[r²SCAN on r²SCAN+rVV10 geometries] bare GaN(10-10), O atom (bonded to O, and to Ga of the surface) of intact adsorbed O3, coverage 1.01 per nm² (remark: at best metastable, as a reacted form is lower; less sure, as electrons probably drifted into a level that the hole pulls down): Bader charge of O (with the core hole, counting its charge) = -0.30 e, adsorbate's gain of Bader electrons with the core hole (which overstates the charge transfer) = 0.42
[r²SCAN] bixbyite In₂O₃ (No. 206), germanium replacing indium paired with magnesium replacing indium (Ge_{In}–Mg_{In}), net charge 0, on 6-fold In (In–O distance 2.18 Å) and 6-fold In (In–O distances 2.13 to 2.23 Å) sites: Bader charge of O (one atom 1.3 Å from the defect's centre) = -1.33 e, Bader charge of O (one atom 1.4 Å from the defect's centre) = -1.32 e, Bader charge of O (one atom 2.5 Å from the defect's centre) = -1.29 e, Bader charge of O (mean over 3 atoms 2.7 Å from the defect's centre) = -1.32 e, Bader charge of In (mean over 2 atoms 2.8 Å from the defect's centre) = 1.93 e, Bader charge of O (one atom 3.1 Å from the defect's centre) = -1.34 e
[r²SCAN] monoclinic HfO2 (P21/c), Y on Hf's site next to interstitial F, charge -2, atom: O with 2 Hf at 2.00 to 2.08 Å, 1 Y at 2.25 Å, 1 F at 2.32 Å and 1 O at 2.42 Å, 2.2 Å from the defect: Bader charge of O (ground state) = -1.29 e, change in the Bader charge of O (from the perfect crystal) = 0.00 e
[r²SCAN on r²SCAN+rVV10 geometries] α-cristobalite SiO2(101) with 4.9 single silanols per nm², surface O atom (bonded to Si, and to Sb of the adsorbate; 0.4 Å below the adsorbate-free surface's top heavy atom) beside the adsorbed product of the step O-Sb(NMe2)2* + H2S → O-Sb(NMe2)(SH)* + HNMe2 (earlier: Sb(NMe2)3 binds at O-H and loses NMe2 as HNMe2), coverage 0.61 per nm² (remark: the product may have lower forms): Bader charge of O (ground state) = -1.47 e
[r²SCAN on r²SCAN+rVV10 geometries] hydroxylated hexagonal La₂O₃(0001) surface at a coverage of 10.0 OH nm⁻², surface O atom (bonded to H and 2 La; 0.1 Å above the adsorbate-free surface's top heavy atom) beside the adsorbed product of the step O-Zr(NEtMe)3* + H2O → O-Zr(NEtMe)2(OH)* + HNEtMe (earlier: Zr(NEtMe)4 binds at O-H and loses NEtMe as HNEtMe), at a coverage of 0.83/nm² (remark: one of several forms of this termination; the surface is metastable, as it has a lower form; the product may have lower forms): Bader charge of O (ground state) = -1.36 e
[r²SCAN on r²SCAN+rVV10 geometries] (0001)-oriented α-Al₂O₃ with its surface hydroxylated to 15.3 bridging OH per nm², surface O atom (bonded to H and 2 Al, and to Al of the adsorbate; donating 2 H bonds to O; 0.1 Å above the adsorbate-free surface's top heavy atom) beside the adsorbed product of the step O-AlEt2* + O3 → O-AlEt(CH2CH2-OOOH)* (earlier: AlEt3 monomer binds at O-H and loses Et as C2H6), at a coverage of 0.73/nm² (remark: the product may have lower forms): Bader charge of O (ground state) = -1.55 e, Bader charge of O (with the core hole, counting its charge) = -0.96 e
[r²SCAN on r²SCAN+rVV10 geometries] hydroxylated (0001) surface of wurtzite ZnO with 5.6 bridging OH groups per nm², O atom (in HOZn; bonded to H and Zn, and to Zn of the surface) of the adsorbed product of the step O-ZnMe* + H2O → O-Zn(OH)* + CH4 (earlier: ZnMe2 binds at O-H and loses Me as CH4), at a coverage of 0.92/nm² (remark: the slab has an unscreened polarization field; the product may have lower forms): Bader charge of O (ground state) = -1.27 e, Bader charge of O (with the core hole, counting its charge) = -0.86 e, adsorbate's gain of Bader electrons with the core hole (which overstates the charge transfer) = 0.32
[r²SCAN] 4H-CSi (No. 186), oxygen replacing carbon paired with scandium replacing silicon (O_{C}–Sc_{Si}), 4H polytype, charge +1, on the C site with 4 Si at 1.88 to 1.90 Å and the Si site with 4 C at 1.88 to 1.89 Å, atom: O with 3 Si at 1.92 to 1.93 Å and 1 Sc at 2.12 Å, part of the defect: Bader charge of O (ground state) = -1.66 e